DFT results

When the third intermediate in the aqueous cleavage of the Si-O bond of SiF3-OSi(OH)3 (a cluster model of SiO2) by H2O2 (keeping its O-O bond) (3 further explicit waters, etchant at 1 mol/L, associative path; at this point: adduct) is calculated with B3LYP-D4/C-PCM, the Si–O distance to the leaving group is 1.975 angstrom.

We ran B3LYP-D4/C-PCM on the TS3 structure on the Si–O cleavage pathway of Si(OH)F2-OSiH3 (a molecular model of SiO2) reacting with HF in water (1 further explicit water, etchant at 1 mol/L, associative path; at this point: 2 H transfers) and found that its Si–O distance to the leaving group is 1.730 angstrom and its imaginary frequency magnitude is 122 cm^-1.

When the fourth intermediate in the aqueous cleavage of the Si-O bond of SiF3-OZr(OH)3 (a cluster model of a silicate of Zr) by HF (3 further explicit waters, etchant at 1 mol/L, associative path; at this point: adduct) is calculated with B3LYP-D4/C-PCM, the Si–O distance to the leaving group is 1.844 angstrom.

When the gas-phase formation of Si(OH)4 and CH3OH from Si(OCH3)(OH)3 and H2O by protonolysis is calculated with ωB97X-D3(BJ), the d(Si–O) of the new bond in the first product is 1.64 angstrom, the Si–O Mayer bond order in the first product (new bond) is 1.25, the Hirshfeld charge of Si in the first product is 0.57 e, the newly formed H–O bond distance in product 2 is 0.96 angstrom and the Mayer bond order (MBO) of the newly formed H–O bond in the second product is 0.98.

When the second transition state in the aqueous cleavage of the Si-O bond of Si(CH3)2-O in the ring Si(CH3)2O(SiH2O)3 (a cluster model of a low-k organosilicate) by acid hydrolysis with H3O⁺ (3 further explicit waters, etchant at 1 mol/L, associative path; at this point: Si-O breaks and H transfer) is calculated with B3LYP-D4/C-PCM, the Si–O distance to the leaving group is 2.265 angstrom and the imaginary frequency magnitude is 53 cm^-1.

When the first intermediate in the aqueous cleavage of the Si-O bond of SiF3-OSn(OH)3 (a cluster model of a silicate of Sn) by F⁻ (3 further explicit waters, etchant at 1 mol/L, associative path; at this point: adduct) is calculated with B3LYP-D4/C-PCM, the Si–O distance to the leaving group is 1.617 angstrom.

We ran B3LYP-D4/C-PCM on the second intermediate in the aqueous cleavage of the Si-O bond of SiF3-OAl(OH)2(H2O) (a cluster model of a silicate of Al) by HF with H3O⁺ (3 further explicit waters, etchant at 1 mol/L, its parts already together, associative path; at this point: adduct) and found that its Si–O distance to the leaving group is 1.707 angstrom.

When the gas-phase ligand-exchange reaction SiH2(OCH3)2 + AlH3 → SiH3OCH3 + AlH2(CH3O) is calculated with ωB97X-D3(BJ), the bond length r(Si–O) (reactant 1, reacting bond) is 1.64 angstrom, the MBO of the reacting Si–O bond in reactant 1 is 1.16, the Hirshfeld atomic charge on silicon in reactant 1 is 0.44 e, the d(Al–H) of the reacting bond in the second reactant is 1.59 angstrom, the MBO of the reacting Al–H bond in reactant 2 is 0.95 and the q_Hirshfeld(Al) in reactant 2 is 0.49 e.

When the first transition state for breaking the Si-O bond between Si(OSiH3)2(OH) and OH (SiO2 cluster model) by HF2⁻ in the presence of NH4⁺ in water (3 further explicit waters, etchant at 1 mol/L, its parts already together, associative path; at this point: Si-F forms) is calculated with B3LYP-D4/C-PCM, the Si–O distance to the leaving group is 1.665 angstrom, the imaginary frequency magnitude is 139 cm^-1, the Si-F distance (forming bond) is 2.137 angstrom and the angle of the bond being formed to the leaving-group bond is 81 deg.

When the third transition state in the aqueous cleavage of the Si-O bond of Si(NH2)2(OH)-OSiH3 (a cluster model of silicon oxynitride) by HF with H3PO4 (3 further explicit waters, etchant at 1 mol/L, its parts already together, associative path; at this point: Si-O forms) is calculated with B3LYP-D4/C-PCM, the Si–O distance to the leaving group is 1.653 angstrom, the imaginary frequency magnitude is 51 cm^-1, the Si-O distance (forming bond) is 2.733 angstrom and the angle of the bond being formed to the leaving-group bond is 173 deg.

When INT3 of Si-O bond hydrolysis in the Si(OH)3-OSi(OH)3 cluster model of SiO2 in water (6 further explicit waters, in pure water, associative path; at this point: adduct) is calculated with B3LYP-D4/C-PCM, the Si–O distance to the leaving group is 1.952 angstrom.

We ran B3LYP-D4/C-PCM on the third intermediate in the aqueous cleavage of the Si-O bond of SiF3-OTi(OH)3 (a cluster model of a silicate of Ti) by HF2⁻ (3 further explicit waters, etchant at 1 mol/L, associative path; at this point: adduct) and found that its Si–O distance to the leaving group is 1.810 angstrom.

When the second transition state in the aqueous cleavage of the Si-O bond of Si(OH)F2-OH by H3PO4 with H3O⁺ (3 further explicit waters, etchant at 1 mol/L, its parts already together, associative path; at this point: H transfer) is calculated with B3LYP-D4/C-PCM, the Si–O distance to the leaving group is 1.782 angstrom and the imaginary frequency magnitude is 468 cm^-1.

When the second transition state in the aqueous cleavage of the Si-O bond of SiH2(SiH3)-OH (a cluster model of silicon) by acid hydrolysis with H3O⁺ (3 further explicit waters, etchant at 1 mol/L, associative path; at this point: Si-O breaks and H transfer) is calculated with B3LYP-D4/C-PCM, the Si–O distance to the leaving group is 2.567 angstrom and the imaginary frequency magnitude is 381 cm^-1.

When the transition state in the aqueous cleavage of the Si-O bond of Si(CH=CH2)(CH3)2-OSiH3 (a cluster model of a silylated oxide or low-k film) by water (3 further explicit waters, in pure water, direct path with no adduct; at this point: Si-O forms, Si-O breaks and 4 H transfers) is calculated with B3LYP-D4/C-PCM, the Si–O distance to the leaving group is 2.045 angstrom, the imaginary frequency magnitude is 251 cm^-1, the Si-O distance (forming bond) is 1.830 angstrom and the angle of the bond being formed to the leaving-group bond is 169 deg.

We ran B3LYP-D4/C-PCM on the first transition state in the aqueous cleavage of the Si-O bond of Si(OH)3-OB(OH)2 (a cluster model of borosilicate glass) by F⁻ with NH4⁺ (3 further explicit waters, etchant at 1 mol/L, its parts already together, associative path; at this point: Si-F forms) and found that its Si–O distance to the leaving group is 1.633 angstrom, its imaginary frequency magnitude is 202 cm^-1, its Si-F distance (forming bond) is 2.272 angstrom and its angle of the bond being formed to the leaving-group bond is 87 deg.

When the third transition state in the aqueous cleavage of the Si-O bond of Si(CF3)(OH)2-OSiH3 (a cluster model of a low-k film or a silane's monolayer) by HF (3 further explicit waters, etchant at 1 mol/L, associative path; at this point: Si-O breaks) is calculated with B3LYP-D4/C-PCM, the Si–O distance to the leaving group is 2.251 angstrom and the imaginary frequency magnitude is 116 cm^-1.

When the intermediate in the aqueous cleavage of the Si-O bond of Si(CH3)(OH)2-OSi(OH)3 (a cluster model of a low-k organosilicate) by OH⁻ with N(CH3)4⁺ (3 further explicit waters, etchant at 1 mol/L, its parts already together, associative path; at this point: adduct) is calculated with B3LYP-D4/C-PCM, the Si–O distance to the leaving group is 1.674 angstrom.

We ran B3LYP-D4/C-PCM on the third transition state in the aqueous cleavage of the Si-O bond of Si(CH3)2(OH)-OSi(OH)3 (a cluster model of a low-k organosilicate) by H2PO4⁻ (3 further explicit waters, etchant at 1 mol/L, associative path; at this point: Si-O breaks and 2 H transfers) and found that its Si–O distance to the leaving group is 2.091 angstrom and its imaginary frequency magnitude is 579 cm^-1.

We ran B3LYP-D4/C-PCM on the second transition state in the aqueous cleavage of the Si-O bond of Si(OH)2-O in the ring Si(OH)2O(SiH2O)2 (a cluster model of strained SiO2) by HO2⁻ (keeping its O-O bond) (3 further explicit waters, etchant at 1 mol/L, associative path; at this point: Si-O breaks) and found that its Si–O distance to the leaving group is 2.301 angstrom and its imaginary frequency magnitude is 204 cm^-1.

We ran B3LYP-D4/C-PCM on the TS3 structure on the Si–O cleavage pathway of Si(OH)2F-OSiH3 (a molecular model of SiO2) reacting with H3PO4 in water (1 further explicit water, etchant at 1 mol/L, associative path; at this point: Si-O breaks) and found that its Si–O distance to the leaving group is 2.258 angstrom and its imaginary frequency magnitude is 122 cm^-1.

We ran ωB97X-D3(BJ) on the reactant complex of the gas-phase silylation Ir(acac)(CO)2 + Si2Cl6 → Ir(SiCl3)(CO)2 + SiCl3OC(CH3)(CHC(CH3)(O)) (singlet; acac: acetylacetonate) and found that its Si–O separation for the bond created by the reaction is 4.03 angstrom and its Si-O MBO (bond formed on reaction) is 0.00.

When the second intermediate in the aqueous cleavage of the Si-O bond of Si(OH)3-OSi(OSiH3)3 (a cluster model of SiO2) by HF with H3O⁺ (3 further explicit waters, etchant at 1 mol/L, its parts already together, associative path; at this point: adduct) is calculated with B3LYP-D4/C-PCM, the Si–O distance to the leaving group is 1.885 angstrom, the silicon–fluorine distance in the new bond is 1.692 angstrom and the angle between the newly formed bond and the leaving-group bond is 179 deg.

We ran B3LYP-D4/C-PCM on the first intermediate in the cleavage of the Si–O bond of the SiO2 cluster model Si(OH)3-OSi(OSiH3)3 by HF2⁻ in water (3 further explicit waters, etchant at 1 mol/L, associative path; at this point: adduct) and found that its Si–O distance to the leaving group is 1.757 angstrom, its silicon–fluorine distance in the new bond is 1.750 angstrom and its angle between the newly formed bond and the leaving-group bond is 180 deg.

When the second intermediate in the aqueous cleavage of the Si-O bond of Si(OSiH3)2(OCH3)-OSiH3 (a cluster model of SiO2) by H3PO4 (3 further explicit waters, etchant at 1 mol/L, associative path; at this point: adduct) is calculated with B3LYP-D4/C-PCM, the Si–O distance to the leaving group is 1.658 angstrom.

We ran B3LYP-D4/C-PCM on the fourth transition state in the aqueous cleavage of the Si-O bond of Si(OSiH3)3-OH (a cluster model of SiO2) by water (helped by H2PO4⁻) (3 further explicit waters, etchant at 1 mol/L, associative path; at this point: Si-O breaks) and found that its Si–O distance to the leaving group is 2.341 angstrom and its imaginary frequency magnitude is 101 cm^-1.

When the third intermediate in the aqueous cleavage of the Si-O bond of SiF3-OAl(OH)3⁻ (a cluster model of a silicate of Al) by water (helped by H3PO4) (3 further explicit waters, etchant at 1 mol/L, associative path; at this point: adduct) is calculated with B3LYP-D4/C-PCM, the Si–O distance to the leaving group is 1.778 angstrom.